Simulation summary

According to r2SCAN, Zr on the Y site (Zr_Y) in cubic yttrium oxide (6-fold O-coordinated Y site, mean distance 2.28 Å, total magnetic moment 1 μB for q = 0 and 0 μB for q = -1, metastable configuration for q = -1) (remark: the host also self-traps holes; such energies were too low in their lab check) has a vertical emission energy for radiative capture of a hole by the defect in charge state -1 of 3.70 eV. According to HSE06, a complex of an O substitutional and a Be substitutional (O_C–Be_C) in cubic diamond (carbon) (total spin moment of 0 μB in the 0 charge state and 1 μB in the -1 charge state) (remark: such energies were too low in their lab check) has an Eem for electron capture at q = 0 (vertical, if radiative) of 1.68 eV, a vertical electron photoionization energy of the defect in charge state -1 of 3.75 eV, a vertical emission energy for radiative capture of a hole by the defect in charge state -1 of 1.55 eV and a vertical absorption energy for exciting a valence band electron to the defect at charge 0 of 3.61 eV.